(0001)-oriented hexagonal La₂O₃ with a hydroxylated surface carrying 10.0 OH sites per nm², Al atom (in AlCl; bonded to Cl, and to 3 O of the surface) of the adsorbed product of the step O-H* + O-AlMeCl* → (O)2AlCl* + CH4 (earlier: AlMe2Cl monomer binds at O-H and loses Me as CH4), coverage 0.83 × 10¹⁴ cm⁻² by r²SCAN+rVV10 (remark: one of several forms of this termination; the surface is metastable, as it has a lower form; the product may have lower forms) → r(Al-Cl) 2.15 Å, d_min(Al_ads–O_surf) 1.74 Å, largest Al(adsorbate)–O(surface) bond distance 1.84 Å, height above the topmost non-hydrogen atom of the adsorbate-free surface 0.6 Å